First-principles data

Ni₂PtB (Cmcm) was studied in DFT-r2SCAN (remark: metallic, and in good metals electrons carry most of the heat), where its electron thermal conductivity ke at 300 K (WF law) equals 57 W/(m K), its Pugh's ductility index (B/G) equals 3.66, its longitudinal speed of sound equals 5.10 km s⁻¹, its sound velocity vT (shear mode) equals 2.28 km s⁻¹, its mean sound speed equals 2.58 km s⁻¹, its θ_Debye equals 351 K and its minimum lattice contribution to the thermal conductivity equals 1.1 W/(m K).